PBEsol gives tetragonal InAgO [P4/mmm, no. 123] a density of 7.773 g cm⁻³, an average nearest-neighbor distance of 2.271 Å, a lattice parameter along the a axis of 3.401 Å, a unit-cell parameter c of 4.410 Å and a mean Ag-site bond distance (CN = 4) of 2.405 Å.